First-principles data

| Formula | Case | Functional | Remark | ΔΦ_B,n,top relative to the unmodified interface [eV] |
|---|---|---|---|---|
| shorted metal-ferroelectric-metal structure of Pca2_1 Hf0.5Zr0.5O2(001) with W(110) as top and bottom electrodes | 8 cation monolayers, chemically ordered alloy, epitaxially strained bcc W, ideal abrupt monodomain, nonpolar reference cubic fluorite, Pt substituted for the electrode metal in the plane next to the film at the top interface, P pointing into the top interface | LDA on r2SCAN+rVV10 geometries | not checked against measurements; an electrode reconstructed | 1.04 |